DFT results

Calculations on BaAu2GaGe [I-4m2, tetragonal] (-1.5% (110) biaxial strain) with SevenNet-0 (machine-learned potential) yield a volume of 24 Å³/atom.
Calculations on Ag2Al [Cmmm, orthorhombic] with r²SCAN+D3(BJ)-ATM yield a volume of 16 Å³/atom.